Compound & Space group & Method & Threshold energy for direct absorption of 1 per micrometer [eV] & Calculated absorption threshold measured from the band-gap energy [eV] & Threshold energy for direct absorption of 10 per micrometer [eV] & Linear absorption coefficient (direct transitions, 589 nm) [per μm] & Maximum theoretical PV efficiency for a 0.5-micrometer-thick absorber (direct absorption only) [%] \\
\hline
SnRbF$_5$ & #15 & r2SCAN shifted to the HSE06 gap & 7.74 & 0.50 & 8.17 & 0.00 & 0.0 \\